DFT results

Ge vacancy with added 3 H near the interface of pseudomorphic Si0.5Ge0.5 on Si(001), d_int = 3.5 Å (in Si0.5Ge0.5, from interface #1) by r2SCAN (remark: one site in one model; not checked against measurements) → binding energy (positive if bound) relative to 3 separate atoms of interstitial H 8.1 Å into the Si0.5Ge0.5 (Fermi level at mid-gap of Si0.5Ge0.5) 5.56 eV, binding energy (positive if bound) relative to 3 separate atoms of interstitial H 8.1 Å into the Si0.5Ge0.5 (Fermi level at the CBM of Si0.5Ge0.5) 4.72 eV